r²SCAN+rVV10 run on Im-3m Na(110) on P4132 Mo3Al2C(100), fit 3 finished: work of separation = 1.35 J/m^2, minimum distance across the interface d_min = 2.53 angstrom, ΔΦ (film relative to the substrate) = -1.42 eV